Crystal, Space group, Case, Functional, Remark, Result
W3VSi8, C2/m, -, DFT (PBE), -, density of states N(E) averaged over approximately EF ± 0.4 eV 0.244 states/eV per atom
rock-salt InP, Fm-3m, -, PBE+rVV10L, -, density of states N(E) averaged over approximately EF ± 0.4 eV 0.469 states/eV per atom
MgCu6O7, C2/m, -, DFT (PBEsol), -, density of states N(E) averaged over approximately EF ± 0.4 eV 0.678 states/eV per atom; spin polarization near the Fermi level -4.99 %; maximum local spin moment 0.272 Bohr magnetons
C14 ScFe2, P63/mmc, "spin-polarized, FM", WC, -, density of states N(E) averaged over approximately EF ± 0.4 eV 0.973 states/eV per atom; spin polarization near the Fermi level 1.97 %; maximum local spin moment 1.428 Bohr magnetons
TiTa5Ru6, P2/m, at 12 GPa, DFT (PBE), -, density of states N(E) averaged over approximately EF ± 0.4 eV 0.599 states/eV per atom
Li2TaNbP2Cl2, P-6m2, -, r²SCAN+D3(BJ)+SOC, -, density of states N(E) averaged over approximately EF ± 0.4 eV 0.480 states/eV per atom
WV3SeTe7, Pm, +1% biaxial strain in the (001) plane, rev-vdW-DF2, -, density of states N(E) averaged over approximately EF ± 0.4 eV 0.670 states/eV per atom; strain energy per atom 1.828 meV atom⁻¹; direction-averaged in-plane stress σip (positive for tension) 1.250 GPa
RuCo3Si8, Cmmm, P = 2.5 GPa, DFT (PBE), -, density of states N(E) averaged over approximately EF ± 0.4 eV 0.409 states/eV per atom
WTiS4, Imma, -, r2SCAN meta-GGA, "doubtful: the average over energy may be far from the value at the Fermi level itself, and can even change the other way", density of states N(E) averaged over approximately EF ± 0.4 eV 0.477 states/eV per atom
NbMo2ReS8, P3m1, "+3% biaxial strain in the (0001) plane, other dimensions held", DFT-LDA, -, density of states N(E) averaged over approximately EF ± 0.4 eV 0.388 states/eV per atom
Ag3CdNiSe4, P-43m, spins alternating (111) planes, DFT (PBEsol), -, density of states N(E) averaged over approximately EF ± 0.4 eV 0.738 states/eV per atom; maximum local spin moment 0.645 Bohr magnetons
MoW2S9, Cmmm, -, DFT-LDA, -, density of states N(E) averaged over approximately EF ± 0.4 eV 0.595 states/eV per atom
NbSi7C8, P3m1, -, DFT (PBEsol), -, density of states N(E) averaged over approximately EF ± 0.4 eV 0.129 states/eV per atom
MoReS3Se, P3m1, -, r2SCAN meta-GGA, -, density of states N(E) averaged over approximately EF ± 0.4 eV 0.395 states/eV per atom; spin polarization near the Fermi level 31.49 %; maximum local spin moment 0.648 Bohr magnetons
Ba2Pd7Hg3O14, C2/m, +2.4% uniaxial strain along [001], r²SCAN+D3(BJ), -, density of states N(E) averaged over approximately EF ± 0.4 eV 0.160 states/eV per atom
Mo3CrN4, P-3m1, -, DFT (PBEsol), -, density of states N(E) averaged over approximately EF ± 0.4 eV 0.572 states/eV per atom
ordered Ta0.5Nb0.5C, P-6, uniaxial strain ε = +1.5% along [0001], AM05, -, density of states N(E) averaged over approximately EF ± 0.4 eV 0.554 states/eV per atom
Hf5NbC6, C2/m, ε_biax = -2% in the (001) plane, r2SCAN meta-GGA, -, density of states N(E) averaged over approximately EF ± 0.4 eV 0.162 states/eV per atom; direction-averaged in-plane stress σip (positive for tension) -12.87 GPa
TaWN2, Pmm2, Pmm2 order with 17% unlike pairs, DFT (PBEsol), -, "density of states N(E) averaged over approximately EF ± 0.4 eV 0.333 states/eV per atom; E_rel (reference: Pmm2 ordering, 33% unlike pairs) 3.009 meV atom⁻¹"
NbMnC, Pnc2, "uniaxial ε_[001] = +3.6%, ε⊥ = 0", r2SCAN meta-GGA, -, density of states N(E) averaged over approximately EF ± 0.4 eV 0.466 states/eV per atom; spin polarization near the Fermi level 2.05 %; maximum local spin moment 2.594 Bohr magnetons
CoPt3Ni4Si8, Cm, uniaxial strain ε = -1.5% along [001], DFT (PBEsol), -, density of states N(E) averaged over approximately EF ± 0.4 eV 0.275 states/eV per atom; strain energy per atom 1.738 meV atom⁻¹; uniaxial stress (tension positive) -2.750 GPa
Cu3PS4, Pm, -, PBE+D3, -, density of states N(E) averaged over approximately EF ± 0.4 eV 0.364 states/eV per atom
ZrTa7Si8, Amm2, -, r2SCAN meta-GGA, -, density of states N(E) averaged over approximately EF ± 0.4 eV 0.350 states/eV per atom
cubic perovskite SrFeO3, -, non-spin-polarized, DFT (PBE), doubtful, density of states N(E) averaged over approximately EF ± 0.4 eV 1.244 states/eV per atom
Sn3Ge5, Pm, at 0.5 GPa, DFT (PBEsol), -, density of states N(E) averaged over approximately EF ± 0.4 eV 0.086 states/eV per atom
Mo3ReS4Se4, P3m1, "under biaxial strain of -2.25% in the (0001) plane, other dimensions fixed", vdW-DF2, -, density of states N(E) averaged over approximately EF ± 0.4 eV 0.250 states/eV per atom; spin polarization near the Fermi level 7.00 %; maximum local spin moment 0.176 Bohr magnetons
ordered Si3.5Ge1.5C2, R3m, ε_biax = -2.25% in the (0001) plane, GFN1-xTB (tight binding), -, density of states N(E) averaged over approximately EF ± 0.4 eV 0.241 states/eV per atom
Ba3ZrNb2O9, P4/mmm, using the Ba3ZrTi2O9 cell parameters, DFT (PBE), -, density of states N(E) averaged over approximately EF ± 0.4 eV 0.167 states/eV per atom
Mn2PdZn, P4/mmm, -, r2SCAN meta-GGA, -, density of states N(E) averaged over approximately EF ± 0.4 eV 0.569 states/eV per atom; maximum local spin moment 3.886 Bohr magnetons
HfZr2Nb2O10, R-3m, +1% biaxial strain in the (0001) plane, DFT (PBE), doubtful, density of states N(E) averaged over approximately EF ± 0.4 eV 0.518 states/eV per atom
Ru4RhCoAl6, P4mm, ε_biax = +0.75% in the (001) plane, DFT (PBE), -, density of states N(E) averaged over approximately EF ± 0.4 eV 0.549 states/eV per atom; strain energy per atom 1.792 meV atom⁻¹; direction-averaged in-plane stress σip (positive for tension) 2.600 GPa
TiW3Al2C2, P-3m1, "P-3m1 ordered phase, 17% dissimilar pairs", DFT (PBEsol), -, density of states N(E) averaged over approximately EF ± 0.4 eV 0.458 states/eV per atom; energy relative to the P3m1 ordering 0.573 meV atom⁻¹; VRH shear modulus G 124.2 GPa; Hill Young's modulus EH 310.6 GPa; maximum phonon frequency at Γ (simulation cell) 709.7 cm^-1